## orthorhombic lanthanum scandate (Pnma)
a fit to the RPA's screening (on r²SCAN's bands) results
range-separation parameter μ: 1.44 Å⁻¹

## copper indium aluminum oxide (Cu3In2AlO6) (C2/m)
a fit to the RPA's screening (on r²SCAN's bands) results
range-separation parameter μ: 1.38 Å⁻¹

## SnMg2GeP4 (I-4)
a fit to the RPA's screening (on r²SCAN's bands) results
range-separation parameter μ: 1.17 Å⁻¹

## Sb4SeS6 (P2)
a fit to the RPA's screening (on r²SCAN's bands) results
range-separation parameter μ: 1.19 Å⁻¹

## Cd2MgGeTe2Se2 (P3m1)
a fit to the RPA's screening (on r²SCAN's bands) results
range-separation parameter μ: 1.12 Å⁻¹

## aluminium sulfide (Imm2)
a fit to the RPA's screening (on r²SCAN's bands) results
range-separation parameter μ: 1.23 Å⁻¹

## RbKPt (Pnma)
a fit to the RPA's screening (on r²SCAN's bands) results
range-separation parameter μ: 1.14 Å⁻¹

## Ac2Ge2O7 (P2_1/c)
a fit to the RPA's screening (on r²SCAN's bands) results
range-separation parameter μ: 1.35 Å⁻¹

## Na9Be3B10O21(BO3) (R3)
a fit to the RPA's screening (on r²SCAN's bands) results
range-separation parameter μ: 1.35 Å⁻¹

## LiGe2Br5 (Cm)
a fit to the RPA's screening (on r²SCAN's bands) results
range-separation parameter μ: 1.13 Å⁻¹

## BeSi2S (R3m)
a fit to the RPA's screening (on r²SCAN's bands) results
range-separation parameter μ: 1.24 Å⁻¹

## titanium tin chloride (TiSnCl6) (R-3)
a fit to the RPA's screening (on r²SCAN's bands) results
range-separation parameter μ: 1.19 Å⁻¹

## aluminium vanadate (P-1)
a fit to the RPA's screening (on r²SCAN's bands) results
range-separation parameter μ: 1.37 Å⁻¹

## bismuth copper oxide (BiCuO2) (P2_1/m)
a fit to the RPA's screening (on r²SCAN's bands) results
range-separation parameter μ: 1.28 Å⁻¹

## barium selenite (R3m)
a fit to the RPA's screening (on r²SCAN's bands) results
range-separation parameter μ: 1.36 Å⁻¹

## stannite-type GaZn2CuSe4
a fit to the RPA's screening (on r²SCAN's bands) results
range-separation parameter μ: 1.22 Å⁻¹

## SrTiB2O6 (R-3)
a fit to the RPA's screening (on r²SCAN's bands) results
range-separation parameter μ: 1.41 Å⁻¹

## Zn3TeS2 (Cmc2_1)
a fit to the RPA's screening (on r²SCAN's bands) results
range-separation parameter μ: 1.25 Å⁻¹

## C2H4B7N7 (Pm)
a fit to the RPA's screening (on r²SCAN's bands) results
range-separation parameter μ: 1.39 Å⁻¹

## Cd4Mg2Ge2Te3Se5 (P3m1)
a fit to the RPA's screening (on r²SCAN's bands) results
range-separation parameter μ: 1.13 Å⁻¹

## Cd5P2I4 (Cm)
a fit to the RPA's screening (on r²SCAN's bands) results
range-separation parameter μ: 1.14 Å⁻¹

## CuBSeS (I2_12_12_1)
a fit to the RPA's screening (on r²SCAN's bands) results
range-separation parameter μ: 1.35 Å⁻¹

## PbTi2GeO6 (R3)
a fit to the RPA's screening (on r²SCAN's bands) results
range-separation parameter μ: 1.29 Å⁻¹

## magnesium gallium aluminum oxide (MgGaAlO4) (Imma)
a fit to the RPA's screening (on r²SCAN's bands) results
range-separation parameter μ: 1.47 Å⁻¹

## Be2Si2C3 (I-4m2)
a fit to the RPA's screening (on r²SCAN's bands) results
range-separation parameter μ: 1.44 Å⁻¹

## α-LiAlO2 (R-3m)
a fit to the RPA's screening (on r²SCAN's bands) results
range-separation parameter μ: 1.48 Å⁻¹

## gallium aluminum oxide (GaAlO3) (R-3)
a fit to the RPA's screening (on r²SCAN's bands) results
range-separation parameter μ: 1.51 Å⁻¹

## indium disilicate (P4_12_12)
a fit to the RPA's screening (on r²SCAN's bands) results
range-separation parameter μ: 1.44 Å⁻¹

## niobium iridium indium antimonide (Nb3Ir4In2Sb3) (P-43m)
a fit to the RPA's screening (on r²SCAN's bands) results
range-separation parameter μ: 1.39 Å⁻¹

## AsP (Cmc2_1)
a fit to the RPA's screening (on r²SCAN's bands) results
range-separation parameter μ: 1.24 Å⁻¹